DFT results

Compound	Symmetry	Case	observed	Functional	Remark	Result
SrCa(CO3)2	P21/m	-	-	r2SCAN	-	ΔE<sub>f</sub> -2.44 eV per atom
SiB3	Imma	-	density = 2.52 g/cm³ (orthorhombic)	r2SCAN+rVV10	-	crystal density 2.47 g/cm3; E<sub>compound</sub> − E<sub>competing</sub> phases -43 meV atom⁻¹; E<sub>coh</sub> per atom 5.97 eV per atom
Sc<sub>6</sub>O	P-31m	-	-	r2SCAN	-	crystal density 3.24 g/cm3; E<sub>compound</sub> − E<sub>competing</sub> phases 17 meV atom⁻¹; E<sub>coh</sub> per atom 4.76 eV per atom; density of states at the Fermi level 0.78 per eV per atom
TaSn	Immm	-	-	r2SCAN	-	atomic volume 20.1 Å^3/atom
Cu<sub>2</sub>FeO<sub>4</sub>	Imma	-	-	r2SCAN+U+rVV10	-	K<sub>0</sub> 168 GPa
Hf6Zn7	R-3m	-	-	r2SCAN	-	atomic volume 17.3 Å^3/atom
Sr2ZnWO6	I4/m	(100) surface	-	r2SCAN	-	surface energy σ 1.02 J m-2
CaNbO<sub>4</sub>	P-1	-	-	HSE06	-	calculated E<sub>gap</sub> 4.69 eV
Bi2O3	Pccn	(120) surface	-	r2SCAN	-	surface energy σ 0.32 J m-2
Bi7WSi8O28	P1	-	-	r2SCAN	-	atomic volume 13.2 Å^3/atom
Lu<sub>2</sub>MgS<sub>4</sub> thiospinel	-	-	-	r2SCAN+rVV10	-	total magnetic moment per atom 0.00 μB/atom
Ba<sub>8</sub>CoNb<sub>7</sub>O<sub>28</sub>	Cm	-	-	HSEsol	the magnetic order is undecided	site magnetic moment (max.) 2.35 μB; net magnetization 0.05 T
Ta<sub>4</sub>NbV<sub>3</sub>	Pmmm	-	-	r2SCAN	-	crystal density 12.10 g/cm3; E<sub>compound</sub> − E<sub>competing</sub> phases 82 meV atom⁻¹; E<sub>coh</sub> per atom 6.53 eV per atom; density of states at the Fermi level 1.30 per eV per atom
Sc<sub>6</sub>TcPd<sub>5</sub> (021)	Cmmm	-	-	PBEsol	-	surface energy σ 1.63 J m-2
thorium sesquisulfide (Th<sub>2</sub>S<sub>3</sub>)	Pnma	-	-	r2SCAN	-	elastic shear modulus 48 GPa; Young modulus 124 GPa
Zr<sub>2</sub>Ti<sub>2</sub>GaC<sub>3</sub>	P6<sub>3</sub>/mmc	Cl interstitial (Cl<sub>i</sub>)	-	r2SCAN	with one Ga atom pushed out of its site, with the framework broken	Cl binding energy (one added atom) 0.74 eV
MoSi2-type HfPd<sub>2</sub> (110)	-	-	-	r2SCAN	-	r2SCAN E<sub>ads</sub>(H<sub>2</sub>O, molecular) -1.04 eV
La<sub>2</sub>Sc<sub>3</sub>Ga<sub>4</sub> (101)	P2<sub>1</sub>/c	-	-	r2SCAN+rVV10	-	electron work function 3.22 eV
CoCu<sub>3</sub>Al<sub>4</sub>	Im-3m	-	-	r2SCAN	-	elastic shear modulus 67 GPa; Young modulus 176 GPa
Ta<sub>3</sub>B<sub>2</sub>	P4/mbm	dilute solid solution of tin	-	r2SCAN	-	dilute heat of solution of Sn 2.53 eV; dissolution energy of tin at saturation 2.53 eV; V(cell with one Sn solute) − V(pristine cell) 2.3 Å³
ordered GeTe<sub>0.5</sub>Se<sub>0.5</sub>	R3m	-	-	r2SCAN+rVV10	-	total magnetic moment per atom 0.00 μB/atom
HfPd<sub>7</sub>P<sub>2</sub> (001)	I4/mmm	-	-	r2SCAN	-	surface energy σ 0.98 J m-2
orthorhombic copper zinc silicon selenide	-	-	-	r2SCAN+rVV10	-	ΔE<sub>f</sub> -0.48 eV per atom
DySCl	P2<sub>1</sub>/c	-	-	r2SCAN+rVV10	-	crystal density 5.28 g/cm3; E<sub>compound</sub> − E<sub>competing</sub> phases -2 meV atom⁻¹
MnPt2Se6	P-31m	-	-	r2SCAN+rVV10	the magnetic order is undecided	total magnetic moment per atom 0.34 μB/atom
HfPtSi	Pnma	(210) surface, slab: large	-	the study of adsorption in BEEF-vdW (on RPBE's structures)	-	Bayesian error estimate σ for the adsorption energy of carbon (BEEF-vdW) 0.22 eV; Bayesian error estimate σ for the adsorption energy of oxygen (BEEF-vdW) 0.27 eV; BEEF-vdW ensemble uncertainty in the adsorption energy difference between C and O 0.31 eV
Zr<sub>6</sub>CO<sub>2</sub>	P-31m	-	-	r2SCAN	-	atomic volume 16.2 Å^3/atom
ordered Sr<sub>1.5</sub>Ca<sub>0.5</sub>MnO<sub>4</sub>	P4mm	-	-	r2SCAN	-	ΔE<sub>f</sub> -2.78 eV per atom
divanadium carbide (V<sub>2</sub>C)	Pbcn	dilute solid solution of hafnium	-	r2SCAN	-	dilute heat of solution of Hf 0.52 eV; dissolution energy of hafnium at saturation 1.31 eV; V(cell with one Hf solute) − V(pristine cell) 7.7 Å³
silicon dioxide (SiO<sub>2</sub>)	C2/m	(100) face	SiO2 (phase not stated): mean surface energy = 0.287 J/m²	r2SCAN+rVV10	may be polar	surface energy σ 1.33 J m-2
SrSnO3	R-3	-	SrSnO3 (orthorhombic, Pnma): density = 6.56 g/cm³ (powder, X-ray density)	r2SCAN	-	crystal density 5.74 g/cm3; E<sub>compound</sub> − E<sub>competing</sub> phases 64 meV atom⁻¹; E<sub>coh</sub> per atom 5.13 eV per atom
FeCo2	I4/mmm	-	-	OFR2	-	atomic volume 10.9 Å^3/atom